Calculations on a Hf atom (bonded to 5 O at 2.03 to 2.27 Å and 1 S at 2.48 Å; 2.0 Å from the defect's centre; 2.2 Å into the amorphous HfO2 from the interface) at an O vacancy (charge 0; 1.1 Å into the amorphous HfO2 from the interface) in a stack of a-HfO2/1L-MoS2 heterostructure with HSE06 ΔSCF on HSE06+D3(BJ) geometries (remark: atoms' shifts narrowly missed their lab check; one small model of the interface; includes a wider rearrangement of the stack; atoms move off their sites; the frozen core made Hf's shifts 21% too large in test molecules) yield a Hf 4f core-level shift (CLS) referenced to the same atom in the defect-free cell of 0.11 eV.
Calculations on a Hf atom (bonded to 6 O at 1.98 to 2.20 Å; 3.7 Å from the defect's centre; 3.5 Å into the amorphous HfO2 from the interface) at interstitial H (charge +1; 4.0 Å into the amorphous HfO2 from the interface) in a stack of amorphous HfO2 on amorphous SiO2 with PBEsol ΔSCF on HSE06 geometries (remark: atoms' shifts narrowly missed their lab check; one small model of the interface; includes a wider rearrangement of the stack; the frozen core made Hf's shifts 21% too large in test molecules) yield a Hf 4f core-level shift (CLS) referenced to the same atom in the defect-free cell of 0.12 eV, a ΔEB^initial(Hf 4f) vs. the same atom without the defect of 0.14 eV and a ΔEB^final(Hf 4f), screening term only, vs. the same atom without the defect of -0.02 eV.
Calculations on Hf_Al–H_i in α-Al2O3 [R-3c, #167] (charge -2, atom: Hf with 1 H at 1.83 Å, 6 O at 2.05 to 2.26 Å and 1 Al at 2.56 Å, part of the defect) with HSE06 ΔSCF on r2SCAN geometries (remark: such values missed their lab check, which had only other elements; the frozen core may make Hf's shifts 10 to 20% too large) yield a Hf 4f core-level binding energy shift relative to substitutional Hf on the Al site in charge state +1 of -4.29 eV.
Calculations on C_N–Hf_Al in AlN (charge 0, atom: Hf with 1 C at 2.03 Å and 4 N at 2.05 to 2.93 Å, part of the defect) with r2SCAN ΔSCF (remark: such values missed their lab check, which had only other elements; the frozen core may make Hf's shifts 10 to 20% too large) yield a Hf 4f core-level binding energy shift relative to substitutional Hf on the Al site in charge state +1 of -1.35 eV, an initial-state contribution to the Hf 4f core-level shift relative to substitutional Hf on the Al site in charge state +1 of -1.23 eV and a Hf 4f XPS shift due to final-state effects (referenced to hafnium substituting for aluminum in the +1 charge state) of -0.12 eV.